[DFT (r2SCAN)] PdMn3B2 (Fmm2): heat of formation = -0.15 eV/atom
[RPA@r2SCAN] CsLi2Sb (R-3m): heat of formation = -0.70 eV/atom
[DFT (PBEsol)] Ti4NiPd (P4/mmm): heat of formation = -0.39 eV/atom
[DFT (r2SCAN)] NbSi3CGe3 (R3m): heat of formation = 0.19 eV/atom
[DFT (LDA)] La2AsSe (P4/mmm): heat of formation = -1.86 eV/atom
[hybrid DFT (HSE06)] ZrSn3Te8 (P2/m) (remark: doubtful: it includes the strain energy of another functional's geometry): heat of formation = -0.25 eV/atom
[hybrid DFT (HSE06)] Ba3AlO (Pm-3m) (remark: doubtful: it includes the strain energy of another functional's geometry): heat of formation = -1.12 eV/atom
[hybrid DFT (HSE06)] TaNbGe2Si2 (C2/m): heat of formation = -0.36 eV/atom
[r2SCAN+SOC] InGa5AlSb7 (R3m): heat of formation = -0.22 eV/atom
[DFT (r2SCAN)] Li3Zr3PdPt2Ga3 (Imm2): heat of formation = -0.84 eV/atom
[LAK] BaMgO2 (P3_121) (remark: doubtful: it includes the strain energy of another functional's geometry): heat of formation = -2.87 eV/atom
[hybrid DFT (HSE06)] Ba6CoNi2Ge3 (Cm) (remark: doubtful): heat of formation = -0.38 eV/atom